HSE06-D3(BJ)//r2SCAN+rVV10 predicts that the etch step (*O)2SiF2 + HF(g) → (*O)SiF3 + *OH (HF breaking the Si-O back bond, with a neighbouring group of the surface as the proton's relay; once the site has reacted with 1 HF) on amorphous SiO2 with an OH coverage of 4.1 nm⁻² (site with one Si atom initially bonded to two F (1.57, 1.58 Å) and two O (1.59, 1.61 Å), 1.45 nm² surface cell) (remark: r2SCAN+rVV10 missed its lab check on barriers; a lower path may exist; one patch of a glass that a learned potential made; one site of one small amorphous model; the surface is metastable, as it has a lower form) has a reaction barrier with respect to the adsorbed reactant of 2.12 eV, a transition-state energy vs. reactants at infinite separation of 1.52 eV and a backward reaction barrier of 1.86 eV.

RPBE//r2SCAN+rVV10 gives the reaction AsH3(g) + H* → AsH2* + H2(g) (exchange with a surface group; the two bonds swap partners) at a surface Si atom at a step's edge on H-terminated Si(001)-(2×1) with nonrebonded SB steps (4.73 nm² surface cell) (remark: not checked against measurements) an activation energy with respect to the adsorbed reactant of 2.08 eV, a saddle-point energy relative to the separated reactants of 2.24 eV, an Ea,rev (from adsorbed products) of 2.14 eV and an overall kinetic barrier for reaction and desorption (largest cumulative climb between any state and a later one) of 2.24 eV.